clean (100)-oriented TiN surface, tetraisopropoxohafnium adsorbed, 1.78 nm² supercell, gas pressure 10 Pa by transition-state theory on rev-vdW-DF2//r²SCAN+rVV10 (remark: not checked against measurements) → log10 of the equilibrium site occupancy (fraction of sites) by the intact molecule at 250 °C, neglecting reactions 0.0